transition-state theory on HSE06-D3(BJ)//r²SCAN+rVV10 with a ωB97M-V cluster correction predicts that the reaction O-BF2* + H2O → O-BF(OH)* + HF (co-reactant's ligand exchange; following O-H* + BF3 → O-BF2* + HF; the grafted B is bonded to one O of the surface) on α-cristobalite SiO2(101) with 4.9 single silanols per nm² (1.63 nm² cell) (remark: r2SCAN+rVV10 missed its lab check on barriers; the products lie above the transition state) has a decadic logarithm of the rate of passage over the barrier (s⁻¹ per empty site) starting from gas at 1 Torr and 100 °C of 1.2, a decadic logarithm of the rate of passage over the barrier (s⁻¹ per empty site) starting from gas at 1 Torr and 200 °C of 1.0, a decadic logarithm of the rate of passage over the barrier (s⁻¹ per empty site) starting from gas at 1 Torr and 300 °C of 0.9, a decadic logarithm of the rate of passage over the barrier (s⁻¹ per empty site) starting from gas at 1 Torr and 400 °C of 0.8, a base-10 log of the elementary-step rate constant, in s⁻¹, from the adsorbed initial state at 100 °C of 2.1 and a base-10 log of the elementary-step rate constant, in s⁻¹, from the adsorbed initial state at 200 °C of 4.3.